Simulation summary

gas-phase ligand exchange between TaBr5 and BH3 to form TaHBr4 and BH2Br / ωB97X-D3(BJ) / length of the new tantalum–hydrogen bond in the first reaction product 1.72 Å / Ta–H Mayer bond order in the first product (new bond) 0.95 / Ta Hirshfeld charge (first product) 0.47 e / B-Br distance (new bond, second product) 1.89 Å / Mayer's bond order for the new boron-bromine bond in the second-listed product 1.34 / Hirshfeld (stockholder) charge on the second product's B atom 0.15 e
gaseous TaH2Cl2⁺, singlet, cation of: dichlorodihydridotantalum / ωB97X-D3(BJ) / distance from central Ta to ligand H 1.736 Å / distance from central Ta to ligand Cl 2.185 Å / ∠Cl–Ta–Cl 115 deg / angle Cl-Ta-H 107 deg / ∠H–Ta–H 113 deg